Computed values

CH3C(C)CH3* on Al-terminated D0₂₃ (tI16) ZrAl3(110); rev-vdW-DF2 (remark: this method missed its lab check); formation energy relative to CH4(g) and H2(g): 3.32 eV